Calculated properties

[HSE06+D3] trigonal PtS2 (space group P-3m1): formation energy = -0.42 eV/atom [measured: formation enthalpy -26.64 kcal/mol (298 K)]
[r²SCAN] rhombohedral Sn2CuSbTe3Se (space group R3m): formation energy = -0.19 eV/atom
[r2SCAN+rVV10] Ge3TeSe2 (space group P3m1): formation energy = -0.13 eV/atom
[HSE06] LiZnInN2 (space group P-4m2): formation energy = -0.10 eV/atom
[r²SCAN] Mo8Si15 (space group C2/m): formation energy = -0.43 eV/atom
[HSE06] orthorhombic Ge2ON2 (space group Imm2): formation energy = -0.56 eV/atom
[r²SCAN] orthorhombic BeSiO3 (space group C222): formation energy = -2.84 eV/atom
[r2SCAN+rVV10] monoclinic CdCu2P8 (space group C2/c): formation energy = -0.03 eV/atom
[r²SCAN] orthorhombic MoTi2C3 (space group Immm): formation energy = -0.70 eV/atom
[HSE06] rhombohedral AlBPN (space group R3m): formation energy = -0.83 eV/atom
[r²SCAN] Li4Mg2GaAl (space group Cmm2): formation energy = -0.19 eV/atom
[r²SCAN] Pd4H3 (space group Cmmm): formation energy = -0.06 eV/atom
[r2SCAN+rVV10] SnBiSb (space group P4/nmm): formation energy = 0.05 eV/atom
[r²SCAN] orthorhombic CuCaP3 (space group P2_12_12_1): formation energy = -0.61 eV/atom
[r²SCAN] trigonal WBeSiO6 (space group P312): formation energy = -2.48 eV/atom
[r²SCAN] rhombohedral InRh3Mg3 (space group R-3m): formation energy = -0.52 eV/atom
[r2SCAN+U] triclinic Ti8Cu9Li15Ge4O36 (space group P-1): formation energy = -2.30 eV/atom
[r²SCAN] cubic NbHfBaKO6 (space group F-43m): formation energy = -3.22 eV/atom
[r2SCAN+U] CoTiTa2O8 (space group C2/m): formation energy = -2.90 eV/atom
[r²SCAN] wurtzite GaAs (space group P63mc): formation energy = -0.44 eV/atom [measured: GaAs (F-43m): formation enthalpy -17 kcal/mol (298 K)]
[r²SCAN] BaSbF (space group P21/m): formation energy = -2.48 eV/atom
[r²SCAN] orthorhombic PdTe2 (space group Pnnm): formation energy = -0.29 eV/atom [measured: PdTe2 (P-3m1): formation enthalpy -75.75 kJ/mol, or -0.2617 eV/atom (298.15 K, solution calorimetry)]
[r²SCAN] hexagonal CaGeSeO6 (space group P-6c2): formation energy = -1.73 eV/atom
[r2SCAN+rVV10] monoclinic BiSb3Te6 (space group P2_1/m): formation energy = -0.13 eV/atom